First-principles data

Calculations on BaSrZn2SiSn (P3m1, no. 156) with DFT (r2SCAN) yield a lattice constant a of 4.486 Å, a lattice constant c of 9.542 Å, a density of 5.019 g/cm³, a mean distance to the nearest neighbour of 2.874 Å and a shortest distance between two atoms of 2.590 Å.

Calculations on a substitutional zirconium impurity at the tungsten site (Zr_W) in D019 WIr3 (on 1 of 6 sublattice sites) with DFT (r2SCAN) yield a lattice constant a of 5.527 Å, a lattice constant c of 4.417 Å, a mean distance from the doped site to its 12 nearest neighbours of 2.784 Å and a change in volume per atom of 1.144 %.

Calculations on a substitutional cadmium impurity at the aluminum site (Cd_Al) in NbRuAl2 (P4/mmm, no. 123) (doped with 12.5% cadmium) with DFT (r2SCAN) yield a lattice constant a of 3.013 Å, a lattice constant c of 6.762 Å, a mean distance from the doped site to its 13 nearest neighbours of 2.885 Å and a change in volume per atom of 2.415 %.

With DFT (r2SCAN), we obtain for I substituting for Se in MgIn2Se4 (I-4) (1 in 20) a lattice constant a of 5.900 Å, a lattice constant c of 11.87 Å, a mean distance from the doped site to its 3 nearest neighbours of 2.959 Å and a change in volume per atom of 2.165 %.

With DFT (r2SCAN), we obtain for a substitutional antimony impurity at the molybdenum site (Sb_Mo) in WMoO4 (C2/m, no. 12) (on 1 of 6 sublattice sites) a lattice constant a of 14.96 Å, a lattice constant b of 2.870 Å, a lattice constant c of 10.49 Å, a mean distance from the doped site to its 6 nearest neighbours of 2.230 Å and a change in volume per atom of 6.321 %.

With DFT-PBEsol, we obtain for a substitutional cadmium impurity at the palladium site (Cd_Pd) (site 4 of 5) in Mg3Pd12Ga (P4/mmm, no. 123) (on 1 of 24 sublattice sites) a lattice constant a of 3.904 Å, a lattice constant c of 15.64 Å, a mean distance from the doped site to its 12 nearest neighbours of 2.809 Å and a change in volume per atom of 0.908 %.

Calculations on S substituting for Se in Nb3MnSe6 (P6322) (1 in 24) with DFT (r2SCAN) yield a lattice constant a of 6.065 Å, a lattice constant c of 13.14 Å, a mean distance from the doped site to its 4 nearest neighbours of 2.495 Å and a change in volume per atom of -0.525 %.

Calculations on a substitutional silicon impurity at the germanium site (Si_Ge) in V6SnGe (Pm-3, no. 200) (on 1 of 4 sublattice sites) with DFT (r2SCAN) yield a lattice constant a of 4.832 Å, a mean distance from the doped site to its 12 nearest neighbours of 2.631 Å and a change in volume per atom of -0.398 %.

With DFT (r2SCAN), we obtain for a substitutional sulfur impurity at the selenium site (S_Se) (site 2 of 4) in TlSbSe2 (P1, no. 1) (on 1 of 24 sublattice sites) a lattice constant a of 4.125 Å, a lattice constant b of 9.205 Å, a lattice constant c of 12.97 Å, a mean distance from the doped site to its 5 nearest neighbours of 3.024 Å and a change in volume per atom of -0.222 %.

Calculations on YRhAu2 (P4/mmm, no. 123) with DFT (r2SCAN) yield a lattice constant a of 4.083 Å and a lattice constant c of 4.345 Å.

Calculations on a substitutional palladium impurity at the copper site (Pd_Cu) (site 1 of 4) in NiCu4Al2 (R3m, no. 160) (doped with 25% palladium) with DFT (r2SCAN) yield a lattice constant a of 2.709 Å, a lattice constant c of 42.31 Å, a mean distance from the doped site to its 12 nearest neighbours of 2.667 Å and a change in volume per atom of 4.581 %.

Calculations on Hf3SiC (Cmcm) with DFT (r2SCAN) yield a lattice constant a of 3.427 Å, a lattice constant b of 11.05 Å, a lattice constant c of 8.671 Å, a density of 11.65 g/cm³, a mean distance to the nearest neighbour of 2.363 Å and a shortest distance between two atoms of 2.256 Å.

Calculations on a substitutional germanium impurity at the arsenic site (Ge_As) (next to 4 Y and 2 Zr) in Y3ZrAs4 (Cmmm, no. 65) (on 1 of 16 sublattice sites) with DFT (r2SCAN) yield a lattice constant a of 8.112 Å, a lattice constant b of 11.44 Å, a lattice constant c of 4.037 Å, a mean distance from the doped site to its 6 nearest neighbours of 2.842 Å and a change in volume per atom of 0.234 %.

Calculations on V2Pd (Fmmm) with DFT (r2SCAN) yield a lattice constant a of 4.299 Å, a lattice constant b of 4.302 Å, a lattice constant c of 9.046 Å, a density of 8.268 g/cm³, a mean distance to the nearest neighbour of 2.566 Å and a mean distance from V to its 14 nearest neighbours of 2.792 Å.

With DFT (r2SCAN), we obtain for a substitutional zinc impurity at the gallium site (Zn_Ga) (next to 8 Ga, 2 La and 2 Sc) in LaScGa6 (P4/mmm, no. 123) (on 1 of 24 sublattice sites) (remark: doubtful: the cells may differ in a second way, such as a distortion that only some of them made, so their differences needn't come from the stated change) a lattice constant a of 4.255 Å, a lattice constant c of 8.638 Å and a change in volume per atom of 0.234 %.

With DFT (r2SCAN), we obtain for a substitutional lithium impurity at the magnesium site (Li_Mg) in CaMgAg4 (F-43m, no. 216) (on 1 of 4 sublattice sites) a lattice constant a of 7.897 Å, a mean distance from the doped site to its 16 nearest neighbours of 3.311 Å and a change in volume per atom of -0.054 %.

Calculations on La4Pt3Pb (Pmm2) with DFT (r2SCAN) yield a lattice constant a of 4.173 Å, a lattice constant b of 4.607 Å, a lattice constant c of 11.39 Å, a density of 10.22 g/cm³, a mean distance to the nearest neighbour of 3.013 Å and a mean distance from Pt to its 9 nearest neighbours of 3.149 Å.

Calculations on SrGaF5 (C2/c) with DFT (r2SCAN) yield a lattice constant a of 9.255 Å, a lattice constant b of 6.656 Å and a lattice constant c of 7.778 Å.

With DFT (r2SCAN), we obtain for a substitutional titanium impurity at the copper site (Ti_Cu) in 3R β-CuCNS (on 1 of 16 sublattice sites) a lattice constant a of 3.792 Å, a lattice constant c of 16.48 Å, a mean distance from the doped site to its nearest neighbour of 2.034 Å and a change in volume per atom of 0.889 %.

With DFT-PBEsol, we obtain for Fe5GaAl4 (P4/mmm, no. 123) a lattice constant a of 2.850 Å, a lattice constant c of 14.21 Å, a density of 6.573 g/cm³, a mean distance to the nearest neighbour of 2.460 Å and a shortest distance between two atoms of 2.458 Å.

Calculations on B substituting for N (site 1 of 6) in HfTi7Al2N6 (P3m1) (16.7% B) with DFT (r2SCAN) yield a lattice constant a of 3.036 Å, a lattice constant c of 23.80 Å, a mean distance from the doped site to its 6 nearest neighbours of 2.179 Å and a change in volume per atom of 2.750 %.

With DFT (r2SCAN), we obtain for a substitutional nitrogen impurity at the oxygen site (N_O) in AuO (I41/a, no. 88) (on 1 of 16 sublattice sites) a lattice constant a of 6.820 Å, a lattice constant c of 9.856 Å, a mean distance from the doped site to its 3 nearest neighbours of 1.975 Å and a change in volume per atom of 0.341 %.

Calculations on Cu2ZnGeS2Te2 (P1) with hybrid DFT (HSE06) yield a lattice constant a of 5.667 Å, a lattice constant b of 5.673 Å, a lattice constant c of 6.914 Å, a density of 5.309 g/cm³, a mean distance to the nearest neighbour of 2.379 Å and a mean distance from Te to its 4 nearest neighbours of 2.612 Å.

With DFT (r2SCAN), we obtain for a substitutional gallium impurity at the cadmium site (Ga_Cd) in chalcopyrite CdGeAs2 (on 1 of 8 sublattice sites) a lattice constant a of 5.968 Å, a lattice constant c of 11.31 Å, a mean distance from the doped site to its 4 nearest neighbours of 2.518 Å and a change in volume per atom of -0.315 %.

With hybrid DFT (HSE06), we obtain for ScGe2TaO8 (I-4m2, no. 119) a lattice constant a of 6.569 Å and a lattice constant c of 6.194 Å.

With DFT (r2SCAN), we obtain for a substitutional magnesium impurity at the titanium site (Mg_Ti) (site 2 of 4) in Ti7CuAl6 (P2/m, no. 10) (on 1 of 14 sublattice sites) a lattice constant a of 6.890 Å, a lattice constant b of 2.823 Å, a lattice constant c of 11.62 Å, a mean distance from the doped site to its 12 nearest neighbours of 2.853 Å and a change in volume per atom of 0.712 %.

Calculations on TiMoCo3Pt3 (P-4m2, no. 115) with DFT-PBEsol yield a lattice constant a of 3.743 Å, a lattice constant c of 7.588 Å, a density of 14.15 g/cm³, a mean distance to the nearest neighbour of 2.619 Å and a mean distance from Mo to its 12 nearest neighbours of 2.668 Å.

With DFT-PBEsol, we obtain for Cs2KCrBr6 (Fm-3m, no. 225) a lattice constant a of 11.11 Å.

With DFT (r2SCAN), we obtain for Cu5Al (P-62m) a lattice constant a of 4.431 Å, a lattice constant c of 4.179 Å, a density of 8.054 g/cm³, a mean distance to the nearest neighbour of 2.554 Å and a shortest distance between two atoms of 2.551 Å.

With DFT-PBEsol, we obtain for Pd2Pt (P-1) a lattice constant a of 2.748 Å, a lattice constant b of 6.139 Å, a lattice constant c of 5.498 Å, a density of 15.38 g/cm³, a mean distance to the nearest neighbour of 2.729 Å and a mean distance from Pt to its 11 nearest neighbours of 2.745 Å.

With DFT-PBEsol, we obtain for a substitutional copper impurity at the ruthenium site (Cu_Ru) in TbRuGa3 (Pm-3m, no. 221) (on 1 of 6 sublattice sites) a lattice constant a of 6.328 Å, a mean distance from the doped site to its 8 nearest neighbours of 2.639 Å and a change in volume per atom of 0.045 %.

With DFT (r2SCAN), we obtain for Pb substituting for In in Ti3Ir4In (P4/mmm) (1 in 4) a lattice constant a of 4.143 Å, a lattice constant c of 7.186 Å, a mean distance from the doped site to its 12 nearest neighbours of 2.865 Å and a change in volume per atom of 0.669 %.